First-principles data

| Compound | Case | Theory | Remark | Highest harmonic wavenumber of H [cm-1] | Bader charge of H [e] |
|---|---|---|---|---|---|
| interstitial hydrogen in low-density amorphous InGaZnO₄ (4.75 g/cm³) | -1 charge state, H–Ga bond length 1.56 Å, shortest H···O distance 2.71 Å | r²SCAN | a learned potential made the glass; this method's wavenumbers just missed their lab check | 1919 | -0.40 |